DFT results

InGaAl2O6 (indium gallium aluminum oxide) in No. 146 by LAK (remark: doubtful: it includes the strain energy of another functional's geometry) -> mixing energy relative to GaAlO3 and InAlO3 in the R3c structure 17.77 meV per atom